DFT results

monoclinic ordered CaSe0.75S0.25 (P2/c, monoclinic) by r²SCAN+rVV10 → electrons per atom (filled shells, Se 4p) 5.4, band centre from the valence band top (filled shells, Se 4p) -1.50 eV, electrons per atom (filled shells, S 3p) 5.4, band centre from the valence band top (filled shells, S 3p) -1.77 eV
rhombohedral Bi2K2Rb2Zn (R-3m, rhombohedral) by r²SCAN+rVV10 → electrons per atom (filled shells, Rb 4p) 6.0, band centre from the valence band top (filled shells, Rb 4p) -12.04 eV, electrons per atom (filled shells, K 3p) 6.0, band centre from the valence band top (filled shells, K 3p) -14.67 eV, electrons per atom (filled shells, Zn 3d) 10, band centre from the valence band top (filled shells, Zn 3d) -6.88 eV
C5H12ClNO (P21/c) by r²SCAN+rVV10 → electrons per atom (filled shells, N 2p) 3.9, band centre from the valence band top (filled shells, N 2p) -4.07 eV, electrons per atom (filled shells, Cl 3p) 5.2, band centre from the valence band top (filled shells, Cl 3p) -2.29 eV
monoclinic AgEuO8W2 (C2/m, monoclinic) by r2SCAN → electrons per atom (filled shells, W 5d) 3.1, band centre from the valence band top (filled shells, W 5d) -4.56 eV, electrons per atom (filled shells, O 2p) 4.8, band centre from the valence band top (filled shells, O 2p) -2.87 eV
orthorhombic Bi2HgNpO8 (Cmmm, orthorhombic) by r2SCAN → electrons per atom (filled shells, Np 6d) 1.7, band centre from the Fermi level (filled shells, Np 6d) -4.38 eV, electrons per atom (filled shells, Np 5f) 3.5, band centre from the Fermi level (filled shells, Np 5f) -2.86 eV, electrons per atom (filled shells, O 2p) 4.7, band centre from the Fermi level (filled shells, O 2p) -3.12 eV
LaIn3 (Pm-3m) by r2SCAN → electrons per atom (filled shells, In 5p) 1.8, band centre from the Fermi level (filled shells, In 5p) -2.44 eV
hexagonal CaLaNi2Sb2 (P63/mmc, hexagonal) by r2SCAN → electrons per atom (filled shells, La 5d) 2.1, band centre from the Fermi level (filled shells, La 5d) -2.32 eV, electrons per atom (filled shells, La 4f) 0.2, band centre from the Fermi level (filled shells, La 4f) -1.35 eV, electrons per atom (filled shells, Ni 3d) 9.0, band centre from the Fermi level (filled shells, Ni 3d) -1.29 eV
monoclinic AlCu5 (C2/m, monoclinic) by r2SCAN → electrons per atom (filled shells, Cu 3d) 9.8, band centre from the Fermi level (filled shells, Cu 3d) -3.34 eV, electrons per atom (filled shells, Al 3p) 2.8, band centre from the Fermi level (filled shells, Al 3p) -4.17 eV
Pb3Zn3(TeO6)(PO4)2 (P321) by r2SCAN → electrons per atom (filled shells, O 2p) 5.1, band centre from the valence band top (filled shells, O 2p) -2.60 eV
MgNi6Ge6 (P6/mmm) by r2SCAN → electrons per atom (filled shells, Ni 3d) 8.9, band centre from the Fermi level (filled shells, Ni 3d) -2.44 eV, electrons per atom (filled shells, Ge 4s) 1.5, band centre from the Fermi level (filled shells, Ge 4s) -9.45 eV, electrons per atom (filled shells, Ge 4p) 3.0, band centre from the Fermi level (filled shells, Ge 4p) -4.51 eV
MnFe2NiN (P4/mmm) by r2SCAN → electrons per atom (filled shells, Mn 3d) 5.6, band centre from the Fermi level (filled shells, Mn 3d) -2.78 eV, electrons per atom (filled shells, Fe 3d) 6.6, band centre from the Fermi level (filled shells, Fe 3d) -3.19 eV, electrons per atom (filled shells, Ni 3d) 8.8, band centre from the Fermi level (filled shells, Ni 3d) -2.00 eV
Y3IrIn3Si2 (P-62m) by r2SCAN → electrons per atom (filled shells, Y 4d) 2.1, band centre from the Fermi level (filled shells, Y 4d) -2.73 eV, electrons per atom (filled shells, Ir 5d) 8.1, band centre from the Fermi level (filled shells, Ir 5d) -2.84 eV, electrons per atom (filled shells, In 5s) 1.0, band centre from the Fermi level (filled shells, In 5s) -6.77 eV
orthorhombic CuNaPaS3 (Cmcm, orthorhombic) by r2SCAN → electrons per atom (filled shells, Cu 3d) 9.7, band centre from the valence band top (filled shells, Cu 3d) -3.14 eV, electrons per atom (filled shells, Pa 6d) 2.5, electrons per atom (filled shells, Pa 5f) 1.9, band centre from the valence band top (filled shells, Pa 5f) -1.25 eV, electrons per atom (filled shells, S 3p) 4.7
monoclinic H6MgNa4 (Cc, monoclinic) by r2SCAN → electrons per atom (filled shells, H 1s) 1.6, band centre from the valence band top (filled shells, H 1s) -1.41 eV
Zr4CuGe (I422) by r2SCAN → electrons per atom (filled shells, Zr 4d) 3.1, band centre from the Fermi level (filled shells, Zr 4d) -1.36 eV, electrons per atom (filled shells, Cu 3d) 9.6, band centre from the Fermi level (filled shells, Cu 3d) -3.50 eV, electrons per atom (filled shells, Ge 4s) 1.3, band centre from the Fermi level (filled shells, Ge 4s) -8.90 eV
LaMn4O(BO3)3 (Cm) by r²SCAN+U → electrons per atom (filled shells, La 5d) 1.1, band centre from the valence band top (filled shells, La 5d) -3.97 eV, electrons per atom (filled shells, La 4f) 0.2, band centre from the valence band top (filled shells, La 4f) -2.76 eV, electrons per atom (filled shells, Mn 3d) 5.2, band centre from the valence band top (filled shells, Mn 3d) -2.59 eV
Zr2Ni9In (P4/mmm) by r2SCAN → electrons per atom (filled shells, Zr 4d) 3.3, band centre from the Fermi level (filled shells, Zr 4d) -3.00 eV, electrons per atom (filled shells, Ni 3d) 8.9, band centre from the Fermi level (filled shells, Ni 3d) -1.79 eV, electrons per atom (filled shells, In 5s) 1.3, band centre from the Fermi level (filled shells, In 5s) -6.60 eV
GaCrVO6 (P42nm) by r²SCAN+U → electrons per atom (filled shells, V 3d) 2.8, band centre from the valence band top (filled shells, V 3d) -4.44 eV, electrons per atom (filled shells, O 2p) 4.8, band centre from the valence band top (filled shells, O 2p) -3.41 eV
Rb3K2TlF6 (C2/m) by r2SCAN → electrons per atom (filled shells, Tl 6p) 0.5, band centre from the valence band top (filled shells, Tl 6p) -2.46 eV, electrons per atom (filled shells, F 2p) 5.8, band centre from the valence band top (filled shells, F 2p) -1.88 eV
hexagonal In2RuZr6 (P-62m, hexagonal) by r2SCAN → electrons per atom (filled shells, Zr 4d) 3.0, band centre from the Fermi level (filled shells, Zr 4d) -1.51 eV, electrons per atom (filled shells, Ru 4d) 7.3, band centre from the Fermi level (filled shells, Ru 4d) -2.74 eV, electrons per atom (filled shells, In 5s) 1.2, band centre from the Fermi level (filled shells, In 5s) -5.86 eV
Ba2BiCuO6 (I4/mmm) by r2SCAN → electrons per atom (filled shells, Cu 3d) 9.0, band centre from the Fermi level (filled shells, Cu 3d) -2.87 eV, electrons per atom (filled shells, O 2p) 5.1, band centre from the Fermi level (filled shells, O 2p) -2.10 eV
monoclinic AgNa4O8Tl3 (C2/m, monoclinic) by r2SCAN → electrons per atom (filled shells, O 2p) 5.0, band centre from the valence band top (filled shells, O 2p) -1.88 eV
orthorhombic AcFeO3 (Imma, orthorhombic) by r²SCAN+U → electrons per atom (filled shells, Fe 3d) 5.7, band centre from the valence band top (filled shells, Fe 3d) -5.44 eV, electrons per atom (filled shells, Ac 6d) 1.1, band centre from the valence band top (filled shells, Ac 6d) -2.94 eV, electrons per atom (filled shells, Ac 5f) 0.4, band centre from the valence band top (filled shells, Ac 5f) -2.62 eV
orthorhombic CsNaPtSb2 (Cmcm, orthorhombic) by r²SCAN+rVV10 → electrons per atom (filled shells, Cs 5p) 6.0, band centre from the valence band top (filled shells, Cs 5p) -9.51 eV, electrons per atom (filled shells, Pt 5d) 9.2, band centre from the valence band top (filled shells, Pt 5d) -2.76 eV, electrons per atom (filled shells, Sb 5s) 1.7, band centre from the valence band top (filled shells, Sb 5s) -9.19 eV
trigonal CsF6RbTi (P312, trigonal) by r2SCAN → electrons per atom (filled shells, Cs 5p) 6.0, band centre from the valence band top (filled shells, Cs 5p) -4.20 eV, electrons per atom (filled shells, Rb 4p) 6.0, band centre from the valence band top (filled shells, Rb 4p) -6.57 eV, electrons per atom (filled shells, Ti 3d) 1.7, band centre from the valence band top (filled shells, Ti 3d) -2.19 eV
orthorhombic Gd5In4Pt2 (Pbam, orthorhombic) by r2SCAN → electrons per atom (filled shells, Gd 5d) 2.1, band centre from the Fermi level (filled shells, Gd 5d) -2.27 eV, electrons per atom (filled shells, Gd 4f) 7.0, band centre from the Fermi level (filled shells, Gd 4f) -5.42 eV, electrons per atom (filled shells, Pt 5d) 8.9, band centre from the Fermi level (filled shells, Pt 5d) -3.55 eV
tetragonal CaNb2Rh3 (P4/mmm, tetragonal) by r2SCAN → electrons per atom (filled shells, Nb 4d) 4.1, band centre from the Fermi level (filled shells, Nb 4d) -3.25 eV, electrons per atom (filled shells, Rh 4d) 8.3, band centre from the Fermi level (filled shells, Rh 4d) -3.12 eV
orthorhombic In5Sc6Ti (Cmmm, orthorhombic) by r2SCAN → electrons per atom (filled shells, Sc 3d) 1.9, band centre from the Fermi level (filled shells, Sc 3d) -1.51 eV, electrons per atom (filled shells, Ti 3d) 2.9, band centre from the Fermi level (filled shells, Ti 3d) -1.09 eV, electrons per atom (filled shells, In 5s) 1.2, band centre from the Fermi level (filled shells, In 5s) -6.00 eV
orthorhombic Au3Cs4K3O2 (Immm, orthorhombic) by r2SCAN → electrons per atom (filled shells, O 2p) 5.4, band centre from the valence band top (filled shells, O 2p) -0.77 eV
tetragonal LaNiRhSi2 (P4/nmm, tetragonal) by r2SCAN → electrons per atom (filled shells, La 5d) 2.3, band centre from the Fermi level (filled shells, La 5d) -2.98 eV, electrons per atom (filled shells, La 4f) 0.2, band centre from the Fermi level (filled shells, La 4f) -2.10 eV, electrons per atom (filled shells, Ni 3d) 8.8, band centre from the Fermi level (filled shells, Ni 3d) -2.27 eV
hexagonal Al5PdY3 (P-62m, hexagonal) by r2SCAN → electrons per atom (filled shells, Y 4d) 2.1, band centre from the Fermi level (filled shells, Y 4d) -2.00 eV, electrons per atom (filled shells, Pd 4d) 9.2, band centre from the Fermi level (filled shells, Pd 4d) -3.74 eV, electrons per atom (filled shells, Al 3p) 2.3, band centre from the Fermi level (filled shells, Al 3p) -2.59 eV
orthorhombic BNiPd2 (Pmma, orthorhombic) by r2SCAN → electrons per atom (filled shells, Ni 3d) 8.8, band centre from the Fermi level (filled shells, Ni 3d) -2.17 eV, electrons per atom (filled shells, Pd 4d) 9.2, band centre from the Fermi level (filled shells, Pd 4d) -2.95 eV, electrons per atom (filled shells, B 2p) 2.5, band centre from the Fermi level (filled shells, B 2p) -4.87 eV